First-principles data

According to PET-MAD-S 1.6 (machine-learned potential), tetragonal SnO2 (tin dioxide) (space group P4_2/nmc) (remark: doubtful: the cell is unstable against strain in DFT) has an elastic stiffness c11 of 286.1 GPa, an elastic stiffness c12 of 278.5 GPa, an elastic stiffness c13 of 78.31 GPa, an elastic stiffness c33 of 213.0 GPa and an elastic stiffness c44 of -39.32 GPa.
According to PET-OMat-S (machine-learned potential), trigonal AsAlN2 (space group P3m1) (at the lattice parameters of InAlN2) has an elastic stiffness c11 of 92.56 GPa, an elastic stiffness c12 of 73.15 GPa, an elastic stiffness c13 of 27.84 GPa, an elastic stiffness c33 of 92.99 GPa and an elastic stiffness c44 of -17.95 GPa.
At the SevenNet-0+D3(BJ) (machine-learned potential) level, Hg3PO4I (space group P213) shows an elastic stiffness c11 of 41.54 GPa, an elastic stiffness c12 of 48.99 GPa and an elastic stiffness c44 of 5.14 GPa.
According to DFT-PBE, tetragonal YGaP2 (space group P-4m2) has an elastic stiffness c11 of 95.01 GPa, an elastic stiffness c12 of 26.49 GPa, an elastic stiffness c13 of 49.00 GPa, an elastic stiffness c33 of 106.6 GPa and an elastic stiffness c44 of -4.82 GPa.